Calculated properties

According to HSE06, Sc2Rh4ZnSn (R-3m) has a theoretical band gap in the presence of spin-orbit coupling of 0.00 eV.